According to r2SCAN+rVV10, tetragonal titanium trialuminide (101) on an orthorhombic ditungsten carbide (010) substrate has a work of separation per unit area of 4.82 J m-2, a shortest interatomic distance across the interface of 1.95 Å and a Φ(TiAl3) − Φ(W2C) of -0.31 eV.